formula  symmetry  case  theory  mean density of states in a window of roughly ±0.4 eV centred on E_F [states/eV per atom]
Pt2Al3  P-3m1  Ga substituting for Al (6-fold site), 1 in 27  DFT-LDA  0.195
Ag3 Al4 Ba2 Ga1  No. 21  -  BEEF-vdW  0.576